CH3CH* dissociation to CH3C* + H* at the (10-15) surface of ruthenium
functional: rev-vdW-DF2
C-H distance in the transition state (breaking bond): 1.47 Å
magnitude of the transition state's imaginary frequency (rigid slab): 610 cm-1
net Bader charge on the adsorbate in the transition state: -0.43 e
zero-point correction to the forward barrier: -0.11 eV

Rh(111) surface reaction cyclo[CH2CH2CH2CHCHCH]* → 1,3-cyclohexadiene* + H*, chd: 1,3-cyclohexadiene
functional: rev-vdW-DF2
C-H distance in the transition state (breaking bond): 1.48 Å
magnitude of the transition state's imaginary frequency (rigid slab): 829 cm-1
net Bader charge on the adsorbate in the transition state: -0.05 e
zero-point correction to the forward barrier: -0.14 eV